DFT results

Calculations on a neutral Al-on-Co antisite in cubic AlCo<sub>2</sub>Ge (Fm-3m, No. 225) (periodic cell with 32 atoms) with r²SCAN yield a mean outward displacement of first-shell atoms from the defect site of 0.095 Å and a max. displacement of host atoms of 0.099 Å.